Simulation summary

## an isolated pair of neutral Ag and Ir atoms, lowest electronic state found, the interaction energy over the bare nuclei's repulsion
scalar-relativistic r2SCAN results
remark: not checked against measurements
screening function (0.9 Å apart): 0.00748
screening function (1 Å apart): 0.00511

## CH₂ on Al-terminated γ-TiAl(110)
rev-vdW-DF2 results
remark: this method missed its lab check
formation energy (against CH4(g) and H2(g)): 0.49 eV

## Al₂Sc (space group Fd3̄m), interstitial aluminum
DFT-r2SCAN results
remark: not checked against measurements; a lower path may exist
migration volume: 1.2 Å³
Vineyard attempt frequency: 4.2 THz
magnitude of the saddle's imaginary frequency: 1.0 THz

## amorphous InGaZnO_x (In/Ga/Zn molar ratio 1/2/1), Ga atom (neighbours O at 1.85, 1.92, 1.93 and 2.03 Å; H at 1.67 Å; nearest metal Zn at 2.84 Å; 1.67 Å from the defect) at interstitial H (charge -1; as H on metal; nearest metals Ga at 1.7 Å, Zn at 1.7 Å, Ga at 2.5 Å, Zn at 2.7 Å and Ga at 3.0 Å)
HSE06 ΔSCF on r2SCAN geometries results
remark: not checked against measurements; a learned potential made the glass; usually not the lowest form at this charge; includes a lasting rearrangement of the glass; without the cell's charged background, about 0.2 eV higher per unit of positive charge
core-level Ga 2p binding-energy shift (relative to its element's mean in the defect-free film): 0.13 eV